{"formula": "CoNi7", "sg": "Fm-3m", "xc": "PET-OMat-S (machine-learned potential)", "shear modulus (Hill average) [GPa]": 95.26, "Young's modulus (Hill average) [GPa]": 245.7, "elastic constant C11 [GPa]": 272.5, "elastic constant C12 [GPa]": 155.8, "elastic constant C44 [GPa]": 132.3, "Poisson's ratio (Hill average)": 0.290}
{"formula": "Hg2 Li2 P1 Sb1", "sg": "R3m", "case": "-1.5% [1-100] uniaxial strain, lateral dimensions fixed", "xc": "PBEsol", "lowest optical phonon at the zone centre (negative if imaginary) [cm⁻¹]": 28.63}